Q: What does HSE06 give for a neutral As vacancy (next to 3 Hf and 3 Sr) in SrHf3As4 (P63/mmc) (48-atom cell, from the pure elements) (remark: doubtful: it includes the strain energy of another functional's geometry)?
A: The E_form is 3.27 eV.

Q: What does r2SCAN give for a neutral Co-on-V antisite in VMnCo4Ga2 (R-3m) (32-atom cell, from the pure elements) (remark: doubtful)?
A: The E_form is 0.85 eV.